DFT results

Within HSE06, Cl6 Cs2 Hg1 Pb1 in P4/mmm, tetragonal (P4/mmm chemical order, 67% hetero-pairs) is found to have a density of 4.375 g/cm³ and a mean distance to the nearest neighbour of 2.936 Å. Within r2SCAN, BaCaScTiO6 in F-43m is found to have a density of 4.672 g/cm³, a mean distance to the nearest neighbour of 2.140 Å, a lattice constant a of 8.045 Å and a mean distance from the Ca site to its 12 nearest neighbours of 2.845 Å. Within r2SCAN, CdC2N2S2 in C2/c is found to have a density of 2.860 g/cm³, a mean distance to the nearest neighbour of 1.472 Å, a lattice constant a of 13.36 Å, a lattice constant b of 5.559 Å, a lattice constant c of 7.179 Å and a β of the conventional cell of 95.52 °. In3 La3 Te8 Zr1 in R3̄m, rhombohedral was studied in r2SCAN, where its density equals 5.476 g/cm³, its mean distance to the nearest neighbour equals 3.130 Å, its lattice constant a equals 9.040 Å, its lattice constant c equals 24.08 Å and its mean distance from the La site to its 6 nearest neighbours equals 3.228 Å. Pd2 Si2 Sr1 in P4/nmm, tetragonal was studied in r2SCAN, where its density equals 6.398 g/cm³, its mean distance to the nearest neighbour equals 2.635 Å, its lattice constant a equals 4.310 Å, its lattice constant c equals 9.964 Å and its mean distance from the Si site to its first shell of neighbours equals 2.484 Å. CsPo in Fm-3m was studied in r2SCAN, where its density equals 4.650 g/cm³, its mean distance to the nearest neighbour equals 3.937 Å, its lattice constant a equals 7.875 Å and its shortest distance from Cs to another atom equals 3.937 Å. Within r2SCAN+D3(BJ), C₅H₃Cl₂HgI₂As in C2/c, monoclinic is found to have a density of 3.635 g/cm³, a mean distance to the nearest neighbour of 1.607 Å, a lattice constant a of 29.37 Å, a lattice constant b of 4.317 Å, a lattice constant c of 20.17 Å and a β of the conventional cell of 108.6 °. Co1 Y3 Zn2 in P4/mmm, tetragonal was studied in r2SCAN, where its density equals 5.847 g/cm³, its mean distance to the nearest neighbour equals 3.019 Å, its lattice constant a equals 3.496 Å, its lattice constant c equals 10.60 Å and its mean distance from the Co site to its 8 nearest neighbours equals 2.968 Å.